gallium arsenide (No. 216), Cr substituting for Ga at the Ga-core Lomer edge dislocation, Burgers vector 1/2⟨110⟩, line along ⟨110⟩, glide plane (001), core structure: 5/7 ring, one defect per 16.0 Å of line
functional: r2SCAN
remark: the crystal between the cell's cores is strongly sheared
distance from Cr to its nearest atom (at the core, charge 0): 2.44 Å
Löwdin charge of Cr (at the core, charge 0): 0.90 e
Hirshfeld moment of Cr (at the core, charge 0): 3.24 μB
distance of its best site from the core's centre (charge 0): 5.0 Å
excess Voronoi volume of its best site in the clean core (charge 0): 1.5 %

aluminum (No. 225), Cr solute substituting for Al at the 60° dislocation with Burgers vector 1/2⟨110⟩, Burgers vector 1/2⟨110⟩, line along ⟨110⟩, glide plane (111), one defect per 8.5 Å of line
functional: PBEsol
distance from Cr to its nearest atom (at the core): 2.60 Å
Löwdin charge of Cr (at the core): 0.41 e
distance of its best site from the core's centre: 2.9 Å
excess Voronoi volume of its best site in the clean core: -2.3 %